Simulation summary

crystal  symmetry  functional  Im ε$_{inter}$ at ħω = 3 eV  Im ε$_{inter}$ at ħω = 5 eV
Sc$_2$As  P-62m  r2SCAN  8.8  11